Simulation summary

wurtzite AlN in #186, Se-on-N substitution (Se_N), charge 0, spin 1/2, about Cs symmetry, nucleus: Al with 3 N at 1.88 to 1.89 Å, 1 Se at 2.36 Å and 2 Al at 2.62 to 2.64 Å, with the most spin by DD-PBE0 on HSE06 geometries (remark: rough, as it's sensitive to the k-mesh) -> e²qQ/h of ²⁷Al 3.73 MHz
1L NbOClI (NbOI2 prototype) with alternating Cl and I bridges and Cl-bridged metal dimers, lowest form kept from a search in a 1×1 cell, on the polar form's lattice, space group P2/m by r2SCAN+rVV10 (remark: not checked against measurements; only roughly relaxed, and may have returned to the polar or another known form) -> energy relative to the polar phase 5 meV per 8-atom cell, absolute electrostatic potential step across it 0.00 V, thickness measured from the bottom atomic plane to the top atomic plane 3.92 Å